compound	symmetry	case	functional	remark	result
thorium orthosilicate (ThSiO4)	I41/amd	(110) face, 5.0 Å thick film	r2SCAN+D3(BJ)-ATM	-	surface energy σ 1.4 J m⁻²
VHfS4	P2/m	2D slab, 1-layer slab	r2SCAN+rVV10	-	density of states within about 0.2 eV of the Fermi energy 0.276 states/eV per atom; DOS spin polarization near E_F 88.68 %; maximum local spin moment 1.145 Bohr magnetons
Zr3Ag	Pm-3m	neutral vacancy on the Zr sublattice (site 2 of 2), 32-atom host supercell, Zr-rich regime	PBEsol	-	E_f 1.9 eV
α-AuTi3 (111) surface	Pm-3m	13.9 Å thick film	PET-OMAD-S (machine-learned potential)	-	surface energy σ 1.9 J m⁻²
SiC7	P-43m	-	MACE-MPA-0 (machine-learned potential)	-	cell volume per atom 7 Å^3/atom
HfTi2NbN4 (010) surface	C2/m	6.1 Å thick film	r2SCAN+SOC	doubtful: it includes the strain energy of another functional's geometry	surface energy σ 2.8 J m⁻²
SnCuO2	P4mm	-	rVV10	doubtful	density of states at the Fermi level 0.388 states/eV per atom; ⟨v_F⟩ 3.584 10⁵ m/s
CdHgZn2S4	P3m1	Mn atom occupying a Zn lattice site (site 2 of 2), 1 out of 8	r2SCAN	-	net spin magnetisation per cell 5 Bohr magnetons; maximum local spin moment 4.213 Bohr magnetons
ordered Ta0.5Nb0.5C	P-6m2	O atom occupying a C lattice site (next to 6 Ta), 1 out of 16	PBE	-	density of states within about 0.4 eV of the Fermi energy 0.249 states/eV per atom
NbSiC2	R3m	-	PET-OMAD-S (machine-learned potential)	-	G_H 77.64 GPa; Young's modulus E in the Hill approximation 205.8 GPa; C11 330.5 GPa; C12 103.3 GPa; C13 133.6 GPa; C33 373.5 GPa
TaWS2Se2	P3m1	I atom occupying a Se lattice site (next to 3 W), 1 out of 8	LDA	doubtful: it includes the strain energy of another functional's geometry	substitution energy E_sub 0.9 eV
Sn4Ge3 (110) surface	C2/m	8.0 Å thick film	SCAN	-	density of states within about 0.2 eV of the Fermi energy 0.403 states/eV per atom
YScInN3 (100) surface	C2/m	4.9 Å thick film	PBEsol	-	surface energy σ 2.7 J m⁻²
bcc indium	-	-	PBEsol	-	density of states within about 0.4 eV of the Fermi energy 0.463 states/eV per atom
KNaMg2As2	P4mm	neutral antisite Na on the Mg sublattice, 24 atoms/cell	PBEsol	-	mean outward relaxation of the nearest neighbours around the defect 0.115 angstrom; maximum change in position of a host atom 0.141 angstrom
ordered K0.8Na0.2Cl (100) surface	C2/m	19.1 Å thick film	HSE06	-	E_vac − E_VBM 5.8 eV